Simulation summary

When Sc4Ag3Ga (space group P4/mmm, no. 123) (gap: HSE06, wavelength: 248, period: 100, width: 30, height: 150) is calculated with Meep, on PBEsol, the wire-grid polarizer extinction ratio at 248 nm is 32.1 dB and the WGP transmittance at 248 nm is 44 %.
When Fe13Ti7O30 (space group P1, no. 1) (gap: HSE06, wavelength: 248, period: 100, width: 30, height: 150) is calculated with Meep, on r2SCAN+U with the gap of HSE06, the wire-grid polarizer extinction ratio at 248 nm is 23.3 dB and the WGP transmittance at 248 nm is 50 %.
When Cu3MgFe2O8 (space group R-3m, no. 166) is calculated with Meep, on r2SCAN+U, the wire-grid polarizer extinction ratio at 248 nm is 12.8 dB and the WGP transmittance at 248 nm is 46 %.
When Ba2Ti6O13 (space group C2/m, no. 12) is calculated with Meep, on r2SCAN+U with the gap of HSE06, the wire-grid polarizer extinction ratio at 248 nm is 15.5 dB and the WGP transmittance at 248 nm is 58 %.
When K2Mn3S4 (space group P2/c, no. 13) is calculated with Meep, on r2SCAN with the gap of HSE06, the wire-grid polarizer extinction ratio at 248 nm is 18.9 dB and the WGP transmittance at 248 nm is 55 %.
We ran Meep, on r2SCAN with the gap of HSE06 on Sr3CaIrO6 (space group R-3c) and found that its wire-grid polarizer extinction ratio at 248 nm is 5.3 dB and its WGP transmittance at 248 nm is 79 %.
We ran Meep, on r2SCAN on TiV3 (space group Fm-3m) and found that its wire-grid polarizer extinction ratio at 248 nm is 26.1 dB and its WGP transmittance at 248 nm is 60 %.
When Ba3Fe2O6 (space group I4/mmm, no. 139) is calculated with Meep, on r2SCAN with the gap of HSE06, the wire-grid polarizer extinction ratio at 248 nm is 18.9 dB.